Relaxed structures from a DFT study of these cases:
- an N vacancy with added H near the interface of Si3N4 on the polar faces of GaN
- an N vacancy near the interface of Si3N4 on the polar faces of GaN

They can include metastable forms and reference structures, such as a clean host or a free molecule. Learned potentials proposed many of the starting structures, and made any amorphous part.

A periodic cell (Ga75H22N145Si50), relaxed in r2SCAN:
292
Lattice="11.4786 0 0 -0.4415 11.4701 0 -0.2932 -0.2245 23.9293" pbc="T T T"
H 7.248 10.286 0.023
N 10.159 1.221 0.444
N 0.03 6.621 0.547
N 9.181 4.395 0.686
N 1.681 0.42 0.842
N 6.989 1.953 0.793
N 3.833 2.704 0.839
N 0.76 3.557 0.837
N 6.127 4.971 0.765
N 2.163 8.847 0.835
N 10.536 9.624 0.786
N 4.298 11.081 0.782
N 3.051 5.768 0.864
N 8.3 7.345 0.929
N 5.261 8.07 0.893
N 7.416 10.392 1.013
Ga 8.735 2.486 1.245
Ga 10.131 7.829 1.349
Ga 9.231 10.961 1.318
Ga 6.525 0.261 1.445
Ga 0.4 1.669 1.359
Ga 5.687 3.159 1.402
Ga 10.949 4.866 1.417
Ga 4.746 6.253 1.411
Ga 1.779 7.02 1.37
Ga 0.837 10.172 1.391
Ga 3.368 0.891 1.454
Ga 2.579 4.077 1.465
Ga 7.842 5.549 1.459
Ga 3.912 9.329 1.494
Ga 6.994 8.604 1.56
N 0.353 1.73 3.337
N 8.793 2.485 3.261
N 10.966 4.823 3.337
N 10.1 7.833 3.313
N 9.218 10.922 3.301
N 6.529 0.18 3.4
N 3.468 0.933 3.405
N 5.646 3.242 3.361
N 2.566 3.993 3.408
N 7.868 5.534 3.38
N 4.806 6.308 3.381
N 1.686 7.079 3.357
N 3.904 9.351 3.414
N 0.809 10.109 3.367
N 6.997 8.599 3.464
Ga 1.676 0.437 3.99
Ga 10.09 1.222 3.99
Ga 7.008 1.981 3.951
Ga 3.893 2.72 4.025
Ga 0.799 3.498 3.998
Ga 9.212 4.247 3.966
Ga 6.086 5.013 4.005
Ga 3.017 5.797 3.988
Ga -0.058 6.591 4.021
Ga 8.346 7.321 4.013
Ga 2.118 8.85 4.03
Ga 10.527 9.631 3.983
Ga 7.453 10.414 4.008
Ga 5.224 8.071 4.059
Ga 4.339 11.143 4.057
N 7.001 1.97 5.921
N 9.22 4.245 5.912
N 6.089 5.01 5.942
N 10.523 9.623 5.948
N 1.679 0.439 5.963
N 10.092 1.204 5.953
N 3.888 2.725 5.974
N 0.804 3.501 5.954
N 3.012 5.798 5.954
N -0.077 6.574 5.972
N 8.333 7.32 5.958
N 5.226 8.082 5.996
N 2.128 8.862 5.98
N 7.453 10.396 5.963
N 4.338 11.142 6
Ga 7.869 5.505 6.505
Ga 6.555 0.193 6.597
Ga 3.439 0.947 6.621
Ga 0.378 1.721 6.625
Ga 8.758 2.469 6.576
Ga 5.661 3.22 6.582
Ga 2.571 4.013 6.603
Ga 10.974 4.777 6.592
Ga 4.777 6.288 6.604
Ga 1.701 7.075 6.608
Ga 10.086 7.859 6.612
Ga 7.001 8.61 6.574
Ga 3.894 9.355 6.625
Ga 0.804 10.135 6.633
Ga 9.217 10.896 6.617
N 7.853 5.48 8.422
N 8.752 2.47 8.526
N 5.648 3.203 8.53
N 10.982 4.791 8.545
N 7.011 8.609 8.538
N 6.548 0.174 8.554
N 3.44 0.947 8.574
N 0.392 1.727 8.596
N 2.572 4.018 8.56
N 4.785 6.283 8.553
N 1.694 7.085 8.551
N 10.052 7.883 8.591
N 3.905 9.336 8.565
N 0.808 10.13 8.603
N 9.223 10.9 8.574
Ga 8.281 7.261 9.027
Ga 9.198 4.269 9.102
Ga 6.1 4.978 9.141
Ga 10.091 1.222 9.192
Ga 6.984 1.96 9.186
Ga 3.879 2.733 9.216
Ga 0.827 3.518 9.245
Ga 3.003 5.801 9.209
Ga -0.079 6.605 9.172
Ga 5.254 8.069 9.178
Ga 2.14 8.854 9.238
Ga 7.456 10.398 9.2
Ga 4.32 11.129 9.181
Ga 1.703 0.433 9.29
Ga 10.54 9.676 9.325
H 7.792 6.669 10.559
N 9.188 4.331 11.029
N 10.082 1.285 11.126
N 6.048 4.909 11.095
N -0.159 6.72 11.083
N 5.401 8.048 11.106
N 7.453 10.479 11.15
N 4.287 11.091 11.114
N 6.983 1.968 11.154
N 3.856 2.746 11.169
N 0.814 3.573 11.237
N 2.99 5.839 11.153
N 2.195 8.844 11.19
N 1.73 0.456 11.267
N 10.624 9.841 11.344
Ga 10.939 4.923 11.644
Ga 6.477 0.162 11.721
Ga 8.769 2.557 11.692
Ga 7.772 5.461 11.691
Ga 4.804 6.272 11.706
Ga 7.287 8.623 11.73
Ga 4.013 9.261 11.749
Ga 0.364 1.745 11.849
Ga 5.616 3.169 11.784
Ga 1.627 7.088 11.816
Ga 9.91 8.072 11.777
Ga 3.492 0.957 11.866
Ga 2.595 4.08 11.924
Ga 9.159 11.051 11.866
Ga 0.976 10.13 12.023
H 3.785 1.115 13.447
H 0.215 1.549 13.385
N 8.94 2.965 13.541
N 8.122 5.809 13.536
N 6.104 -0.016 13.552
N 10.806 5.22 13.579
N 5.043 6.095 13.599
N 7.001 8.299 13.616
N 1.417 7.135 13.744
N 10.032 7.866 13.686
N 4.078 8.675 13.742
N 2.956 4.282 13.8
N 9.031 0.01 13.932
N 5.572 3.121 13.864
H 0.001 4.554 13.989
Si 9.17 4.592 14.05
N 1.594 9.827 13.968
H 6.549 3.361 14.072
Si 8.427 7.448 14.143
H 4.288 9.615 14.117
Si 5.513 7.611 14.19
Si -0.2 6.855 14.273
H 0.445 2.672 14.443
Si 4.563 4.649 14.355
Si 2.401 8.342 14.48
H 9.332 10.983 14.477
Si 5.589 1.315 14.574
Si 6.966 11.171 14.618
Si 8.83 1.724 14.706
N 0.55 3.41 15.145
N 7.253 1.374 15.274
Si 2.177 3.905 15.267
Si 0.898 10.6 15.254
N 1.517 0.808 15.505
N 9.2 4.357 15.72
N 10.67 10.647 15.676
N 3.368 2.732 15.847
N 4.655 0.448 15.906
N 10.092 1.848 15.903
N 5.696 7.642 15.906
N 8.467 7.827 15.867
N 6.6 10.168 15.93
N -0.374 6.781 16.024
N 4.716 4.824 16.087
Si 10.606 3.473 16.159
N 2.81 8.04 16.171
Si -0.108 0.809 16.279
Si 3.019 1.171 16.28
H 9.045 5.142 16.339
N 1.959 5.248 16.404
Si 7.043 8.575 16.442
Si 9.813 7.574 16.901
Si 4.379 7.921 16.903
N 1.289 10.027 16.898
Si 5.276 10.855 16.92
Si 4.542 3.331 16.979
H 6.424 2.048 17.063
Si 3.455 5.385 17.205
Si 0.506 5.745 17.158
Si -0.365 10.196 17.297
N 4.253 9.57 17.535
N 11.064 4.204 17.608
Si 2.513 9.163 17.601
N 5.699 2.35 17.72
H 6.814 6.039 17.839
N 2.594 1.344 17.928
N 10.307 8.91 17.94
N -0.15 0.315 18.001
N 9.402 6.427 18.095
N 4.07 6.689 18.104
N 6.859 0.112 18.175
N 3.503 3.992 18.2
N 7.088 8.757 18.156
H 2.049 0.602 18.341
N 0.609 6.736 18.597
H 8.739 2.129 18.655
Si 7.929 5.983 18.796
Si 2.674 2.722 18.936
Si 7.375 10.35 18.883
N 9.639 2.196 19.125
Si 10.059 3.876 19.05
Si 5.918 1.264 19.152
N 8.354 4.416 19.336
N 2.111 8.841 19.337
Si 10.361 0.677 19.419
Si 10.569 6.5 19.379
N 8.981 10.661 19.506
Si 10.114 9.286 19.645
Si 6.504 8.115 19.721
Si 4.28 6.267 19.828
Si 1.609 7.259 19.946
N 4.98 -0.075 19.954
N 1.298 3.017 19.963
N 3.81 2.291 20.126
N 10.928 4.963 20.078
N 5.429 4.892 20.172
N 2.569 5.85 20.277
N 7.501 6.851 20.251
N 9.902 7.762 20.323
N 4.897 7.914 20.277
N 6.642 9.744 20.32
N 6.4 2.464 20.371
Si 7.115 4.029 20.438
N 2.144 0.309 20.509
Si 1.125 4.642 20.614
N -0.025 9.879 20.599
Si 1.72 10.054 20.584
Si 3.777 0.73 20.797
Si 4.896 3.358 20.758
Si 4.782 9.726 20.805
N 10.989 0.927 21.135
Si 1.13 1.588 21.053
H -0.386 10.692 21.115
Si 8.695 7.364 21.474
H 0.166 8.222 21.526
N 0.707 7.359 21.568
N 3.138 9.866 21.678
Si 7.26 10.085 21.92
N 8.363 0.276 22.148
N 7.363 4.293 22.177
N 0.774 4.819 22.324
N 8.206 8.737 22.326
N 4.516 3.627 22.417
N 9.547 6.017 22.366
N 5.53 10.137 22.408
H 7.563 0.815 22.501
N 4.077 0.928 22.475
Si 9.803 1.248 22.499
N 1.674 2.29 22.538
N 10.12 3.023 22.522
H 5.495 6.113 22.568
Si -0.162 6.228 22.652
Si 8.969 4.386 22.839
Si 5.785 4.714 22.944
Si 3.426 2.395 23.047
Si 0.379 3.341 23.044
Si 4.05 10.816 22.96
H 1.925 8.62 23.742
H 10.172 9.385 23.694
H 7.954 7.276 23.847
H 5.006 7.903 23.803

A periodic cell (Ga75H22N145Si50, charge -1, net moment 1 μB), relaxed in r2SCAN:
292
Lattice="11.4786 0 0 -0.4415 11.4701 0 -0.2932 -0.2245 23.9293" pbc="T T T"
H 7.241 10.288 0.019
N 10.163 1.22 0.432
N 0.034 6.623 0.537
N 9.18 4.396 0.679
N 1.683 0.421 0.833
N 6.988 1.953 0.781
N 3.833 2.705 0.836
N 0.76 3.557 0.832
N 6.129 4.97 0.762
N 2.165 8.848 0.829
N 10.538 9.625 0.779
N 4.298 11.081 0.779
N 3.053 5.768 0.853
N 8.3 7.347 0.922
N 5.261 8.07 0.888
N 7.415 10.394 1.007
Ga 8.734 2.484 1.246
Ga 10.133 7.83 1.347
Ga 9.232 10.963 1.316
Ga 6.527 0.264 1.448
Ga 0.401 1.668 1.358
Ga 5.689 3.157 1.404
Ga 10.949 4.867 1.416
Ga 4.746 6.254 1.411
Ga 1.782 7.021 1.368
Ga 0.839 10.173 1.39
Ga 3.367 0.891 1.457
Ga 2.58 4.08 1.466
Ga 7.844 5.551 1.458
Ga 3.913 9.329 1.493
Ga 6.994 8.605 1.558
N 0.355 1.731 3.334
N 8.792 2.488 3.258
N 10.968 4.822 3.333
N 10.103 7.836 3.308
N 9.219 10.926 3.294
N 6.529 0.184 3.398
N 3.469 0.935 3.405
N 5.647 3.243 3.359
N 2.567 3.995 3.406
N 7.869 5.536 3.376
N 4.806 6.309 3.377
N 1.69 7.081 3.351
N 3.906 9.353 3.411
N 0.812 10.111 3.362
N 6.997 8.602 3.46
Ga 1.676 0.438 3.995
Ga 10.089 1.224 3.99
Ga 7.01 1.983 3.958
Ga 3.894 2.722 4.028
Ga 0.8 3.499 4.001
Ga 9.213 4.249 3.967
Ga 6.088 5.015 4.006
Ga 3.018 5.799 3.992
Ga -0.056 6.591 4.017
Ga 8.349 7.324 4.012
Ga 2.119 8.851 4.03
Ga 10.528 9.634 3.981
Ga 7.456 10.417 4.008
Ga 5.225 8.072 4.059
Ga 4.34 11.145 4.059
N 7.003 1.972 5.927
N 9.223 4.248 5.911
N 6.09 5.012 5.941
N 10.527 9.629 5.943
N 1.683 0.442 5.966
N 10.095 1.208 5.954
N 3.891 2.728 5.977
N 0.808 3.501 5.957
N 3.015 5.799 5.956
N -0.071 6.572 5.965
N 8.336 7.322 5.954
N 5.226 8.083 5.993
N 2.131 8.864 5.981
N 7.455 10.4 5.962
N 4.34 11.144 6.003
Ga 7.872 5.509 6.506
Ga 6.559 0.194 6.602
Ga 3.441 0.95 6.626
Ga 0.379 1.722 6.629
Ga 8.761 2.474 6.58
Ga 5.663 3.224 6.587
Ga 2.573 4.016 6.607
Ga 10.976 4.78 6.594
Ga 4.779 6.291 6.607
Ga 1.702 7.078 6.61
Ga 10.094 7.862 6.606
Ga 7.003 8.612 6.574
Ga 3.897 9.356 6.627
Ga 0.805 10.137 6.638
Ga 9.219 10.899 6.618
N 7.852 5.484 8.42
N 8.753 2.477 8.534
N 5.649 3.208 8.537
N 7.011 8.614 8.533
N 6.55 0.178 8.561
N 3.443 0.952 8.581
N 0.395 1.73 8.604
N 2.574 4.021 8.567
N 10.983 4.794 8.55
N 4.786 6.287 8.557
N 1.698 7.088 8.555
N 10.067 7.89 8.578
N 3.906 9.339 8.57
N 0.813 10.138 8.612
N 9.225 10.905 8.576
Ga 8.294 7.27 9.033
Ga 9.196 4.279 9.108
Ga 6.106 4.985 9.144
Ga 10.092 1.226 9.194
Ga 6.987 1.964 9.189
Ga 3.882 2.738 9.219
Ga 0.827 3.522 9.249
Ga 3.005 5.806 9.211
Ga -0.08 6.611 9.171
Ga 5.26 8.073 9.179
Ga 2.141 8.857 9.241
Ga 7.459 10.396 9.201
Ga 4.323 11.132 9.182
Ga 1.706 0.439 9.298
Ga 10.54 9.675 9.325
H 7.799 6.687 10.565
N 9.181 4.342 11.041
N 10.081 1.291 11.132
N 6.053 4.916 11.101
N -0.161 6.725 11.087
N 5.402 8.05 11.112
N 4.289 11.093 11.12
N 6.984 1.967 11.162
N 3.862 2.753 11.178
N 0.814 3.577 11.245
N 2.989 5.842 11.159
N 2.196 8.847 11.197
N 7.457 10.47 11.154
N 1.739 0.464 11.288
N 10.626 9.845 11.354
Ga 10.935 4.928 11.644
Ga 6.485 0.156 11.719
Ga 8.767 2.566 11.696
Ga 7.772 5.493 11.705
Ga 4.805 6.275 11.706
Ga 7.296 8.607 11.742
Ga 5.626 3.179 11.786
Ga 1.624 7.091 11.816
Ga 9.9 8.076 11.778
Ga 4.016 9.261 11.751
Ga 3.506 0.965 11.864
Ga 0.362 1.75 11.855
Ga 2.594 4.085 11.925
Ga 9.161 11.052 11.863
Ga 0.976 10.132 12.026
H 0.203 1.562 13.393
N 6.1 -0.039 13.549
H 3.879 1.149 13.468
N 8.936 2.965 13.55
N 10.801 5.22 13.585
N 8.113 5.806 13.566
N 5.038 6.098 13.603
N 6.998 8.305 13.636
N 10.03 7.864 13.692
N 2.955 4.279 13.804
N 1.416 7.134 13.751
N 4.077 8.672 13.752
N 9.022 0.013 13.943
N 5.572 3.13 13.863
H -0.002 4.554 13.988
N 1.601 9.826 13.978
H 6.548 3.361 14.082
Si 9.165 4.59 14.059
Si 8.425 7.448 14.148
H 4.287 9.614 14.12
Si 5.511 7.61 14.196
Si -0.202 6.855 14.275
H 0.441 2.67 14.443
Si 4.564 4.648 14.352
Si 5.548 1.301 14.544
Si 2.402 8.339 14.485
H 9.324 10.984 14.481
Si 6.956 11.172 14.622
Si 8.813 1.722 14.71
N 0.549 3.404 15.151
N 7.229 1.373 15.264
Si 2.176 3.901 15.267
Si 0.898 10.596 15.258
N 1.512 0.806 15.505
N 9.2 4.353 15.731
N 10.67 10.641 15.68
N 3.364 2.726 15.848
N 4.642 0.435 15.907
N 10.083 1.844 15.908
N 5.694 7.637 15.914
N 8.469 7.831 15.874
N 6.594 10.168 15.935
N -0.374 6.779 16.028
N 4.715 4.82 16.087
Si 10.605 3.467 16.162
N 2.808 8.036 16.179
Si -0.115 0.806 16.276
Si 3.014 1.165 16.281
H 9.052 5.142 16.345
N 1.958 5.244 16.406
Si 7.041 8.575 16.442
Si 9.814 7.574 16.904
Si 4.378 7.918 16.908
N 1.291 10.03 16.905
Si 5.27 10.853 16.919
H 6.411 2.033 17.047
Si 4.54 3.326 16.975
Si 3.456 5.381 17.205
Si 0.506 5.742 17.159
Si -0.365 10.197 17.3
N 4.252 9.567 17.542
N 11.065 4.201 17.61
Si 2.513 9.161 17.604
N 5.696 2.343 17.713
H 6.816 6.039 17.837
N 2.589 1.342 17.929
N 10.31 8.909 17.944
N -0.152 0.315 18
N 9.403 6.427 18.097
N 4.07 6.684 18.106
N 6.858 0.111 18.175
N 3.504 3.988 18.198
N 7.088 8.757 18.157
H 2.042 0.602 18.343
H 8.742 2.128 18.641
N 0.61 6.733 18.597
Si 7.93 5.984 18.796
Si 2.674 2.72 18.935
Si 7.373 10.349 18.882
Si 10.058 3.876 19.049
Si 5.917 1.264 19.149
N 9.636 2.196 19.122
N 8.353 4.416 19.334
N 2.11 8.838 19.338
Si 10.36 0.677 19.418
Si 10.571 6.5 19.38
N 8.98 10.661 19.505
Si 10.113 9.287 19.647
Si 6.505 8.115 19.722
Si 4.28 6.265 19.828
Si 1.61 7.256 19.946
N 4.978 -0.075 19.951
N 1.298 3.017 19.96
N 3.812 2.289 20.122
N 10.928 4.962 20.076
N 5.43 4.89 20.167
N 7.501 6.851 20.25
N 2.57 5.848 20.276
N 9.903 7.762 20.323
N 4.897 7.912 20.277
N 6.64 9.745 20.319
N 6.4 2.464 20.365
Si 7.115 4.028 20.436
N 2.143 0.308 20.506
Si 1.124 4.64 20.613
N -0.026 9.879 20.601
Si 1.72 10.053 20.584
Si 3.777 0.729 20.796
Si 4.896 3.356 20.756
Si 4.782 9.728 20.804
Si 1.13 1.588 21.05
N 10.989 0.927 21.128
H -0.385 10.695 21.113
Si 8.696 7.363 21.474
H 0.169 8.221 21.523
N 0.709 7.356 21.562
N 3.138 9.866 21.676
Si 7.26 10.088 21.918
N 8.362 0.278 22.142
N 7.363 4.292 22.172
N 0.774 4.818 22.32
N 8.205 8.739 22.319
N 4.516 3.626 22.412
N 9.548 6.016 22.36
N 5.529 10.139 22.404
H 7.566 0.814 22.509
N 4.077 0.928 22.472
Si 9.806 1.247 22.5
N 1.675 2.291 22.532
N 10.121 3.024 22.514
H 5.494 6.107 22.562
Si -0.16 6.228 22.652
Si 8.969 4.385 22.836
Si 5.786 4.711 22.945
Si 3.425 2.394 23.047
Si 0.379 3.34 23.042
Si 4.049 10.817 22.962
H 1.928 8.622 23.736
H 10.179 9.387 23.686
H 7.952 7.275 23.841
H 5.005 7.902 23.797

A periodic cell (Ga75H22N145Si50, charge +2), relaxed in r2SCAN:
292
Lattice="11.4786 0 0 -0.4415 11.4701 0 -0.2932 -0.2245 23.9293" pbc="T T T"
H 7.233 10.303 0.03
N 10.155 1.236 0.448
N 0.03 6.633 0.547
N 9.182 4.408 0.691
N 1.68 0.438 0.849
N 6.989 1.973 0.81
N 3.837 2.718 0.843
N 0.758 3.571 0.841
N 6.127 4.986 0.769
N 2.162 8.862 0.837
N 10.532 9.639 0.786
N 4.3 11.094 0.786
N 3.054 5.782 0.883
N 8.299 7.359 0.934
N 5.261 8.083 0.904
N 7.412 10.407 1.018
Ga 8.736 2.505 1.246
Ga 10.131 7.843 1.343
Ga 9.227 10.978 1.312
Ga 6.524 0.279 1.444
Ga 3.369 0.906 1.449
Ga 0.396 1.685 1.356
Ga 5.686 3.179 1.408
Ga 10.947 4.88 1.42
Ga 4.751 6.266 1.415
Ga 1.777 7.034 1.364
Ga 0.833 10.187 1.38
Ga 2.578 4.087 1.462
Ga 7.842 5.563 1.459
Ga 3.912 9.342 1.493
Ga 6.994 8.618 1.562
N 0.347 1.749 3.34
N 8.79 2.514 3.277
N 10.958 4.84 3.348
N 10.097 7.852 3.316
N 9.213 10.944 3.302
N 6.527 0.204 3.404
N 3.465 0.956 3.405
N 5.646 3.269 3.376
N 2.561 4.007 3.411
N 7.868 5.556 3.388
N 4.809 6.324 3.398
N 1.68 7.094 3.358
N 3.901 9.37 3.42
N 0.803 10.13 3.363
N 6.995 8.618 3.475
Ga 7.006 2.004 3.948
Ga 1.673 0.458 3.974
Ga 10.084 1.245 3.983
Ga 3.892 2.741 4.02
Ga 0.794 3.516 3.99
Ga 9.202 4.274 3.981
Ga 6.097 5.035 4.018
Ga 3.013 5.811 3.968
Ga -0.064 6.609 4.015
Ga 8.346 7.339 4.008
Ga 2.108 8.868 4.006
Ga 10.52 9.651 3.969
Ga 7.45 10.437 3.995
Ga 4.337 11.17 4.041
Ga 5.221 8.091 4.054
N 6.998 1.995 5.933
N 3.006 5.812 5.949
N 10.513 9.648 5.947
N 1.677 0.464 5.96
N 10.083 1.234 5.958
N 3.891 2.752 5.98
N 0.797 3.519 5.956
N 9.199 4.288 5.95
N 6.109 5.04 5.977
N -0.085 6.593 5.98
N 8.334 7.349 5.966
N 5.218 8.108 6.012
N 2.11 8.881 5.964
N 7.447 10.424 5.962
N 4.334 11.177 5.993
Ga 7.01 8.637 6.547
Ga 6.55 0.219 6.582
Ga 3.433 0.976 6.607
Ga 0.37 1.739 6.61
Ga 8.752 2.5 6.576
Ga 5.662 3.244 6.579
Ga 2.564 4.028 6.587
Ga 10.969 4.793 6.584
Ga 7.873 5.567 6.564
Ga 4.766 6.298 6.573
Ga 1.698 7.092 6.578
Ga 10.084 7.885 6.603
Ga 3.866 9.397 6.564
Ga 0.794 10.161 6.603
Ga 9.209 10.925 6.596
N 8.746 2.508 8.542
N 5.654 3.241 8.546
N 7.86 5.59 8.543
N 4.77 6.31 8.549
N 1.697 7.094 8.535
N 6.995 8.642 8.533
N 3.849 9.394 8.523
N 6.54 0.2 8.56
N 3.436 0.973 8.576
N 0.382 1.734 8.593
N 2.567 4.025 8.559
N 10.978 4.795 8.551
N 10.069 7.91 8.601
N 0.799 10.152 8.587
N 9.208 10.924 8.567
Ga 5.189 8.146 8.962
Ga 9.195 4.304 9.118
Ga 6.097 5.011 9.135
Ga -0.07 6.6 9.123
Ga 10.082 1.242 9.184
Ga 6.984 1.984 9.179
Ga 3.881 2.753 9.209
Ga 0.824 3.515 9.231
Ga 2.991 5.804 9.18
Ga 8.306 7.367 9.154
Ga 2.107 8.865 9.2
Ga 7.447 10.426 9.175
Ga 4.312 11.161 9.159
Ga 1.697 0.448 9.267
Ga 10.534 9.704 9.273
H 5.817 7.149 10.625
N 5.36 7.977 11.025
N 10.06 1.255 11.128
N 9.172 4.37 11.05
N 6.098 4.994 11.111
N 2.95 5.777 11.14
N -0.093 6.64 11.051
N 4.302 11.045 11.103
N 6.991 1.945 11.155
N 3.889 2.742 11.172
N 0.806 3.522 11.238
N 2.158 8.812 11.164
N 7.466 10.376 11.153
N 1.72 0.421 11.252
N 10.561 9.768 11.318
Ga 6.488 0.131 11.727
Ga 8.766 2.562 11.696
Ga 10.949 4.862 11.657
Ga 7.825 5.569 11.742
Ga 7.167 8.56 11.681
Ga 5.655 3.172 11.791
Ga 4.667 6.101 11.823
Ga 1.654 7.047 11.818
Ga 10.191 7.954 11.769
Ga 3.907 9.282 11.761
Ga 3.488 0.941 11.865
Ga 0.348 1.703 11.853
Ga 2.57 4.004 11.944
Ga 9.139 11.032 11.897
Ga 0.961 10.119 12.022
H 3.729 1.07 13.433
H 0.213 1.492 13.387
N 8.956 2.949 13.54
N 7.016 8.253 13.547
N 6.119 -0.016 13.554
N 10.807 5.195 13.581
N 8.105 5.778 13.61
N 5.029 6.072 13.645
N 10.008 7.813 13.624
N 1.408 7.123 13.729
N 4.093 8.663 13.688
N 2.962 4.266 13.8
N 9.051 -0.015 13.926
N 5.59 3.111 13.87
N 1.591 9.811 13.944
H -0.005 4.523 14.007
H 6.564 3.358 14.087
Si 9.174 4.562 14.08
H 4.306 9.598 14.079
Si 8.42 7.416 14.164
Si 5.522 7.596 14.188
Si -0.198 6.815 14.28
Si 4.564 4.603 14.397
H 0.46 2.645 14.459
Si 2.396 8.328 14.478
H 9.353 10.966 14.487
Si 5.626 1.312 14.602
Si 6.985 11.168 14.625
Si 8.858 1.712 14.711
N 0.556 3.402 15.139
Si 0.912 10.592 15.248
N 7.283 1.366 15.277
Si 2.179 3.897 15.277
N 1.537 0.799 15.495
N 9.21 4.325 15.741
N 10.686 10.634 15.665
N 3.382 2.733 15.845
N 4.673 0.45 15.902
N 10.117 1.83 15.899
N 5.716 7.652 15.886
N 8.483 7.851 15.851
N 6.612 10.163 15.922
N -0.379 6.78 16.012
N 4.73 4.817 16.107
N 2.833 8.037 16.14
Si 10.624 3.453 16.178
Si -0.087 0.793 16.284
Si 3.032 1.171 16.281
H 9.042 5.102 16.369
N 1.964 5.253 16.392
Si 7.058 8.584 16.457
Si 9.817 7.575 16.909
Si 4.394 7.916 16.894
N 1.303 10.007 16.879
Si 5.29 10.855 16.93
Si 4.545 3.327 17.004
H 6.446 2.066 17.089
Si 3.454 5.383 17.214
Si 0.511 5.74 17.163
Si -0.35 10.184 17.294
N 4.264 9.563 17.519
N 11.084 4.202 17.612
Si 2.527 9.16 17.607
N 5.701 2.347 17.731
H 6.822 6.032 17.838
N 2.598 1.345 17.923
N 10.311 8.907 17.936
N -0.131 0.302 17.996
N 9.405 6.42 18.086
N 4.075 6.694 18.094
N 6.86 0.109 18.175
N 3.492 3.991 18.202
N 7.096 8.756 18.158
H 2.064 0.599 18.343
N 0.613 6.743 18.585
H 8.731 2.131 18.7
Si 7.934 5.977 18.802
Si 2.675 2.717 18.947
Si 7.381 10.353 18.891
N 9.66 2.194 19.109
Si 10.07 3.874 19.06
Si 5.915 1.262 19.167
N 8.365 4.413 19.341
N 2.118 8.844 19.332
Si 10.374 0.674 19.421
Si 10.575 6.502 19.378
N 8.99 10.663 19.499
Si 10.118 9.287 19.647
Si 6.511 8.114 19.731
Si 4.287 6.268 19.832
Si 1.614 7.262 19.946
N 4.983 -0.082 19.955
N 1.306 3.018 19.972
N 3.833 2.284 20.113
N 10.941 4.968 20.076
N 5.435 4.89 20.164
N 2.575 5.854 20.268
N 7.507 6.849 20.251
N 9.903 7.762 20.316
N 4.901 7.914 20.273
N 6.649 9.744 20.324
N 6.413 2.462 20.378
Si 7.124 4.027 20.445
N 2.148 0.314 20.507
Si 1.135 4.645 20.62
N -0.019 9.881 20.592
Si 1.725 10.059 20.585
Si 3.782 0.728 20.802
Si 4.904 3.357 20.761
Si 4.786 9.725 20.813
N 10.994 0.927 21.138
Si 1.134 1.588 21.063
H -0.381 10.69 21.115
Si 8.702 7.364 21.477
H 0.171 8.227 21.52
N 0.71 7.362 21.559
N 3.142 9.87 21.679
Si 7.266 10.086 21.926
N 8.367 0.279 22.146
N 7.365 4.3 22.181
N 0.782 4.826 22.327
N 8.213 8.738 22.328
N 4.518 3.633 22.416
N 9.554 6.021 22.365
N 5.534 10.138 22.412
H 7.561 0.825 22.474
N 4.081 0.934 22.478
Si 9.804 1.255 22.499
N 1.677 2.295 22.545
N 10.122 3.031 22.522
H 5.493 6.121 22.566
Si -0.157 6.234 22.651
Si 8.971 4.394 22.841
Si 5.786 4.724 22.945
Si 3.43 2.403 23.049
Si 0.382 3.349 23.046
Si 4.054 10.822 22.964
H 1.929 8.635 23.744
H 10.165 9.397 23.693
H 5.007 7.913 23.812
H 7.949 7.292 23.852
